## monoclinic LaBa₃O₄ in C2/m, Nᵢ× center, supercell size: 32 atoms
DFT-PBEsol results
N(E) within ~0.4 eV of E_F: 0.124 states/eV per atom

## trigonal Zr₅Te₆ in P3̄m1, Mg_Zr center (site 1 of 4), substitution level 1/15
r2SCAN+SOC results
N(E) within ~0.4 eV of E_F: 0.633 states/eV per atom

## monoclinic AlNi₆Te₂ in Cm
hybrid DFT (HSE06) results
N(E) within ~0.4 eV of E_F: 0.392 states/eV per atom

## rhombohedral WV₃Zr₂ in R3̄m
DFT-PBEsol results
N(E) within ~0.4 eV of E_F: 1.398 states/eV per atom
Hill-averaged shear modulus G_H: 36.94 GPa
VRH Young's modulus: 103.4 GPa
stiffness matrix element C11: 210.9 GPa
stiffness matrix element C12: 136.2 GPa
stiffness matrix element C13: 153.6 GPa

## rhombohedral Sn₂GaCuO₆ in R3
DFT-PBEsol results
N(E) within ~0.4 eV of E_F: 0.608 states/eV per atom

## monoclinic ordered Ba₀.₅Ca₀.₅N₂ in C2, O_N center (site 2 of 2), substitution level 1/16
vdW-DF-C09 results
N(E) within ~0.4 eV of E_F: 0.479 states/eV per atom

## Pt5SSe5Te4 in P3m1, Br substituting for Se (site 2 of 5), 1 in 15
r2SCAN+D3(BJ) results
N(E) within ~0.4 eV of E_F: 0.325 states/eV per atom

## trigonal ordered Hf₁.₅Zr₃Ti₁.₅FeSe₂ in P31m
hybrid DFT (HSE06) results
N(E) within ~0.4 eV of E_F: 0.500 states/eV per atom

## LaIn2Sn in P4/mmm, Si substituting for In, 1 in 16
hybrid DFT (HSE06) results
N(E) within ~0.4 eV of E_F: 0.429 states/eV per atom

## tetragonal Ni₂ScP₂ in I4/mmm, Sc_Ni× center, supercell size: 25 atoms
hybrid DFT (HSE06) results
N(E) within ~0.4 eV of E_F: 0.258 states/eV per atom

## PdSe2 in Pa-3, Lu substituting for Pd, 1 in 8
DFT-PBEsol results
N(E) within ~0.4 eV of E_F: 0.582 states/eV per atom

## cubic ZnLa₂Ge in Fm3̄m, Ca_La center, substitution level 1/16
AM05 results
N(E) within ~0.4 eV of E_F: 0.674 states/eV per atom

## Cd6SSe5 in Cmmm
DFT-PBEsol results
N(E) within ~0.4 eV of E_F: 0.284 states/eV per atom

## tetragonal CuPt₂Y in P4/mmm, Vac_Cu× center, supercell size: 32 atoms
hybrid DFT (HSE06) results
N(E) within ~0.4 eV of E_F: 0.161 states/eV per atom

## cubic Co₄RhNb in F4̄3m
DFT (LDA) results
N(E) within ~0.4 eV of E_F: 1.488 states/eV per atom
spin polarization P close to the Fermi level: -47.28 %
maximum atom-resolved spin moment: 1.248 μ_B

## spinel VMg₂O₄, Pt_Mg center, substitution level 1/8
hybrid DFT (HSE06) results
N(E) within ~0.4 eV of E_F: 0.003 states/eV per atom
net μ_spin per cell: 4 μ_B
maximum atom-resolved spin moment: 0.803 μ_B